hexagonal Zr₅RuSb₃ [P6₃/mcm, No. 193], neutral Sb vacancy (V_Sb), 36-atom host supercell
functional: GGA-PBEsol
DOS within ~0.4 eV of E_F: 0.776 states/eV per atom